DFT results

Compound & Theory & Valence offset (film less substrate) [eV] & Conduction offset (film less substrate) [eV] \\
\hline
Fm-3m Rb2S(111) on P63/mmc WSe2(0001) & r2SCAN+rVV10 with HSE06 band edges & 0.349 & 1.89 \\
P21/c La2Si2O7(001) on P-3m1 CaZn2P2(0001) & r2SCAN+rVV10 with HSE06 band edges & -3.40 & 2.05 \\